{"compound": "Nb6FeSn2", "space_group": "P31m", "method": "WC", "DOS within ~0.4 eV of EF [states/eV per atom]": 0.804}